Calculations on an O atom (bonded to 1 In, 1 Ga and 1 Zn; 2.88 Å from the defect) at an O vacancy holding one H (charge -1; as H on metal; the missing O was bonded to 1 In, 2 Ga and 1 Zn; nearest metals Ga at 1.6 Å, Ga at 1.8 Å, Zn at 2.5 Å, In at 2.8 Å and Ga at 3.3 Å) in non-crystalline In–Ga–Zn oxide with [In]:[Ga]:[Zn] = 2:3:1 with HSE06 on r2SCAN geometries (remark: such values missed their lab check; a learned potential made the glass; metals trap two of the electrons, and in HSE06 such forms are almost never as stable as charge +1) yield a ¹⁷O QCC (C_Q) of -5.48 MHz.
With LAK on r2SCAN geometries, we obtain for an O atom (bonded to 3 In and 1 Ga; 2.54 Å from the defect) at an O vacancy with one H 2.6 Å away (charge -1; as H on metal; the missing O was bonded to 3 In; the metals nearest to the vacant site are In at 1.7 Å, In at 1.8 Å, In at 2.3 Å, In at 3.1 Å and Ga at 3.4 Å) in non-crystalline In–Ga–Zn oxide with [In]:[Ga]:[Zn] = 2:1:1 (remark: such values missed their lab check; a learned potential made the glass; it may ionize in a larger cell; metals trap two of the electrons, and in HSE06 such forms are almost never as stable as charge +1) a ¹⁷O QCC (C_Q) of 1.78 MHz.
With LAK on r2SCAN geometries, we obtain for an O atom (bonded to 1 In and 3 Zn; 3.93 Å from the defect) at interstitial H (charge -1; as H on metal; nearest metals Zn at 1.8 Å, In at 1.9 Å, Ga at 2.6 Å, Ga at 3.0 Å and In at 3.0 Å) in non-crystalline In–Ga–Zn oxide with [In]:[Ga]:[Zn] = 3:2:1 (remark: such values missed their lab check; a learned potential made the glass; usually not the lowest form at this charge) a ¹⁷O QCC (C_Q) of -2.02 MHz.
With r2SCAN with semicore states, we obtain for an O atom (bonded to 3 Ga at 1.86 to 2.03 Å) in amorphous Ga₂O₃ (sample 8, generated by quenching, no defect introduced) (remark: such values missed their lab check; a learned potential made the glass) a ¹⁷O QCC (C_Q) of 5.18 MHz.
With r2SCAN, we obtain for an O atom (bonded to 2 In and 2 Zn; 2.68 Å from the defect) at interstitial H (charge -1; as H on metal; nearest metals Zn at 1.7 Å, Zn at 1.8 Å, In at 2.9 Å, Zn at 3.0 Å and Zn at 3.2 Å) in amorphous In-Zn oxide (In:Zn = 1:2) (remark: such values missed their lab check; a learned potential made the glass; usually not the lowest form at this charge) a ¹⁷O QCC (C_Q) of 2.38 MHz and an EFG asymmetry parameter η of 0.87.
Calculations on an O atom (bonded to 3 In; 2.31 Å from the defect) at an O vacancy (charge +2; the missing O was bonded to 3 In; nearest metals In at 2.3 Å, In at 2.4 Å, In at 2.4 Å, In at 3.2 Å and In at 3.5 Å) in amorphous indium zinc oxide with an atomic In:Zn ratio of 5:1 with LAK on r2SCAN geometries (remark: such values missed their lab check; a learned potential made the glass; the sign means little, as η is near 1) yield a ¹⁷O QCC (C_Q) of -4.44 MHz.
With LAK on r2SCAN geometries, we obtain for an O atom (bonded to 2 In, 1 Ga and 1 Zn; to 1 In, 1 Ga and 1 Zn without the defect; 2.62 Å from the defect) at interstitial H (charge -1; as H on metal; nearest metals Zn at 1.9 Å, In at 1.9 Å, Zn at 2.1 Å, Zn at 2.2 Å and In at 3.4 Å) in non-crystalline In–Ga–Zn oxide with [In]:[Ga]:[Zn] = 2:1:3 (remark: such values missed their lab check; a learned potential made the glass; usually not the lowest form at this charge; includes a lasting rearrangement of the glass) a ¹⁷O QCC (C_Q) of 3.18 MHz.
Calculations on an O atom (bonded to 1 In and 2 Ga at 1.84 to 2.16 Å) in amorphous indium gallium oxide with an atomic In:Ga ratio of 1:5 (sample 5, generated by quenching, no defect introduced) with r2SCAN with semicore states (remark: such values missed their lab check; a learned potential made the glass) yield a ¹⁷O QCC (C_Q) of 6.32 MHz.
Calculations on an O atom (bonded to 2 Ga and 1 Zn; 2.76 Å from the defect) at an O vacancy (charge +2; the missing O was bonded to 3 Ga and 1 Zn; nearest metals Zn at 2.3 Å, Ga at 2.4 Å, Ga at 2.5 Å, Ga at 2.6 Å and Ga at 3.2 Å) in amorphous gallium zinc oxide with an atomic Ga:Zn ratio of 5:1 with r2SCAN (remark: such values missed their lab check; a learned potential made the glass; includes a lasting rearrangement of the glass) yield a ¹⁷O QCC (C_Q) of 5.86 MHz and an EFG asymmetry parameter η of 0.16.
Calculations on an O atom (bonded to 1 In, 1 Ga and 1 Zn; 3.81 Å from the defect) at an O vacancy with one H 2.7 Å away (charge -1; as H on metal; the missing O was bonded to 1 In and 3 Zn; the metals nearest to the vacant site are In at 1.4 Å, Zn at 2.2 Å, Zn at 2.4 Å, Zn at 3.0 Å and In at 3.2 Å) in amorphous InGaZnO₄ with HSE06 on r2SCAN geometries (remark: such values missed their lab check; a learned potential made the glass; metals trap two of the electrons, and in HSE06 such forms are almost never as stable as charge +1; includes a lasting rearrangement of the glass; the sign means little, as η is near 1) yield a ¹⁷O QCC (C_Q) of 4.51 MHz.
With LAK on r2SCAN geometries, we obtain for an O atom (neighbours In at 2.08 Å (which has 5 O), In at 2.09 Å (5 O), Zn at 2.13 Å (3 O), In at 2.45 Å (6 O); 3.12 Å from the defect) at an O vacancy holding two H (charge 0; as two H on metals; the missing O was bonded to 2 In and 2 Zn; nearest metals In at 2.1 Å, Zn at 2.3 Å, In at 2.4 Å, Zn at 2.6 Å and Zn at 3.7 Å) in non-crystalline In–Ga–Zn oxide with [In]:[Ga]:[Zn] = 5:1:3 (remark: such values missed their lab check; a learned potential made the glass) a ¹⁷O QCC (C_Q) of 3.07 MHz and an EFG asymmetry parameter η of 0.27.
With HSE06 on r2SCAN geometries, we obtain for an O atom (bonded to 2 In and 1 Zn; to 1 In, 1 Ga and 1 Zn without the defect; 2.05 Å from the defect) at an O vacancy with one H 3.2 Å away (charge -1; as H on metal; the missing O was bonded to 1 In, 1 Ga and 1 Zn; the metals nearest to the vacant site are In at 1.7 Å, In at 2.0 Å, In at 2.3 Å, Zn at 2.3 Å and Zn at 3.7 Å) in non-crystalline In–Ga–Zn oxide with [In]:[Ga]:[Zn] = 5:1:6 (remark: such values missed their lab check; a learned potential made the glass; the structure isn't a minimum in HSE06; metals trap two of the electrons, and in HSE06 such forms are almost never as stable as charge +1) a ¹⁷O QCC (C_Q) of 3.96 MHz.
Calculations on an O atom (bonded to 1 In and 3 Zn; 3.20 Å from the defect) at an O vacancy holding one H (charge +1; as H on metal; the missing O was bonded to 4 Zn; nearest metals Zn at 1.9 Å, Zn at 2.0 Å, Zn at 2.1 Å, Zn at 2.7 Å and Zn at 3.4 Å) in amorphous indium zinc oxide with an atomic In:Zn ratio of 1:3 with HSE06 on r2SCAN geometries (remark: such values missed their lab check; a learned potential made the glass) yield a ¹⁷O QCC (C_Q) of -1.81 MHz.
Calculations on an O atom (bonded to 1 In, 1 Ga and 1 Zn; 2.78 Å from the defect) at interstitial H (charge -1; as H on metal; nearest metals Ga at 1.8 Å, In at 1.9 Å, Ga at 2.8 Å, Ga at 3.0 Å and Zn at 3.2 Å) in non-crystalline In–Ga–Zn oxide with [In]:[Ga]:[Zn] = 1:4:1 with LAK on r2SCAN geometries (remark: such values missed their lab check; a learned potential made the glass; usually not the lowest form at this charge) yield a ¹⁷O QCC (C_Q) of 4.60 MHz.
With LAK on r2SCAN geometries, we obtain for an O atom (bonded to 2 In and 2 Ga at 1.90 to 2.34 Å) in amorphous indium gallium oxide with an atomic In:Ga ratio of 1:1 (sample 6, generated by quenching, no defect introduced) (remark: such values missed their lab check; a learned potential made the glass) a ¹⁷O QCC (C_Q) of 4.29 MHz.
With r2SCAN, we obtain for an O atom (bonded to 2 In and 1 Ga; 3.56 Å from the defect) at an O vacancy (charge 0; the missing O was bonded to 2 In and 1 Ga; nearest metals In at 1.8 Å, Ga at 1.8 Å, In at 2.5 Å, Ga at 3.6 Å and Ga at 3.6 Å) in amorphous indium gallium oxide with an atomic In:Ga ratio of 1:2 (remark: such values missed their lab check; a learned potential made the glass) a ¹⁷O QCC (C_Q) of 5.30 MHz and an EFG asymmetry parameter η of 0.15.
Calculations on an O atom (bonded to 1 Ga and 2 Zn at 1.83 to 1.99 Å) (the lower in coupling of 2 such) in amorphous Ga-Zn oxide (Ga:Zn = 1:1) (defect-free, quenched sample 7) with LAK on r2SCAN geometries (remark: such values missed their lab check; a learned potential made the glass) yield a ¹⁷O QCC (C_Q) of -3.22 MHz.
Calculations on an O atom (bonded to 3 Ga; 2.71 Å from the defect) at an O vacancy with one H 2.3 Å away (charge -1; as H on metal; the missing O was bonded to 2 Ga and 1 Zn; the metals nearest to the vacant site are Zn at 1.2 Å, Ga at 1.7 Å, Ga at 2.5 Å, Ga at 3.0 Å and Ga at 3.1 Å) in amorphous gallium zinc oxide with an atomic Ga:Zn ratio of 2:1 with LAK on r2SCAN geometries (remark: such values missed their lab check; a learned potential made the glass; metals trap two of the electrons) yield a ¹⁷O QCC (C_Q) of 5.58 MHz.
With HSE06 on r2SCAN geometries, we obtain for an O atom (bonded to 2 Ga and 1 Zn; 2.81 Å from the defect) at an O vacancy (charge +2; the missing O was bonded to 1 In, 1 Ga and 2 Zn; nearest metals Zn at 2.6 Å, In at 2.6 Å, Ga at 2.7 Å, Zn at 2.8 Å and Ga at 3.2 Å) in non-crystalline In–Ga–Zn oxide with [In]:[Ga]:[Zn] = 1:1:4 (remark: such values missed their lab check; a learned potential made the glass) a ¹⁷O QCC (C_Q) of -5.24 MHz.
With LAK on r2SCAN geometries, we obtain for an O atom (bonded to 2 Ga and 2 Zn; 3.65 Å from the defect) at an O vacancy with one H 3.9 Å away (charge -1; as H on metal; the missing O was bonded to 1 In, 2 Ga and 1 Zn; the metals nearest to the vacant site are Ga at 1.8 Å, In at 2.0 Å, In at 2.2 Å, Zn at 2.5 Å and In at 3.2 Å) in amorphous In-Ga-Zn oxide (In:Ga:Zn = 1:2:1) (remark: such values missed their lab check; a learned potential made the glass; the structure isn't a minimum in HSE06; metals trap two of the electrons, and in HSE06 such forms are almost never as stable as charge +1; the sign means little, as η is near 1) a ¹⁷O QCC (C_Q) of 3.58 MHz.
Calculations on an O atom (bonded to 2 In and 2 Zn; 3.09 Å from the defect) at an O vacancy with one H 3.7 Å away (charge -1; as H on metal; the missing O was bonded to 1 In and 2 Zn; the metals nearest to the vacant site are Zn at 1.7 Å, In at 1.8 Å, Zn at 1.8 Å, Zn at 3.0 Å and In at 3.4 Å) in amorphous indium zinc oxide with an atomic In:Zn ratio of 2:1 with r2SCAN (remark: such values missed their lab check; a learned potential made the glass; it may ionize in a larger cell; metals trap two of the electrons, and in HSE06 such forms are almost never as stable as charge +1) yield a ¹⁷O QCC (C_Q) of 4.49 MHz and an EFG asymmetry parameter η of 0.10.
With LAK on r2SCAN geometries, we obtain for an O atom (bonded to 1 In and 2 Ga; 3.33 Å from the defect) at an O vacancy (charge +2; the missing O was bonded to 1 Ga and 2 Zn; nearest metals Zn at 2.3 Å, Zn at 2.4 Å, Ga at 2.5 Å, Zn at 2.9 Å and Ga at 3.0 Å) in non-crystalline In–Ga–Zn oxide with [In]:[Ga]:[Zn] = 1:3:6 (remark: such values missed their lab check; a learned potential made the glass) a ¹⁷O QCC (C_Q) of 4.65 MHz.
Calculations on an O atom (bonded to 4 Zn; 2.79 Å from the defect) at an O vacancy holding one H (charge +1; as H on metal; the missing O was bonded to 1 In and 2 Zn; nearest metals Zn at 1.8 Å, In at 2.1 Å, Zn at 2.4 Å, Zn at 3.4 Å and Zn at 3.5 Å) in amorphous indium zinc oxide with an atomic In:Zn ratio of 1:1 with LAK on r2SCAN geometries (remark: such values missed their lab check; a learned potential made the glass; the structure isn't a minimum in HSE06) yield a ¹⁷O QCC (C_Q) of 2.98 MHz.
With LAK on r2SCAN geometries, we obtain for an O atom (bonded to 1 Ga and 3 Zn; 2.92 Å from the defect) at an O vacancy (charge +2; the missing O was bonded to 1 Ga and 3 Zn; nearest metals Zn at 1.8 Å, Zn at 2.1 Å, Zn at 2.3 Å, Ga at 2.5 Å and Zn at 3.2 Å) in amorphous gallium zinc oxide with an atomic Ga:Zn ratio of 1:5 (remark: such values missed their lab check; a learned potential made the glass) a ¹⁷O QCC (C_Q) of -3.21 MHz.
Calculations on an O atom (bonded to 1 In, 1 Ga and 2 Zn; 3.18 Å from the defect) at interstitial H (charge -1; as H on metal; nearest metals Zn at 1.7 Å, Zn at 1.8 Å, In at 3.0 Å, Ga at 3.0 Å and In at 3.2 Å) in non-crystalline In–Ga–Zn oxide with [In]:[Ga]:[Zn] = 2:1:2 with HSE06 on r2SCAN geometries (remark: such values missed their lab check; a learned potential made the glass; usually not the lowest form at this charge) yield a ¹⁷O QCC (C_Q) of 3.08 MHz.
With LAK on r2SCAN geometries, we obtain for an O atom (bonded to 1 In and 2 Ga; to 2 In and 2 Ga without the defect; 2.74 Å from the defect) at interstitial H (charge -1; as H on metal; nearest metals Ga at 1.6 Å, In at 2.1 Å, In at 2.6 Å, In at 3.2 Å and In at 3.5 Å) in amorphous In-Ga oxide (In:Ga = 2:1) (remark: such values missed their lab check; a learned potential made the glass; usually not the lowest form at this charge; the sign means little, as η is near 1) a ¹⁷O QCC (C_Q) of -3.96 MHz.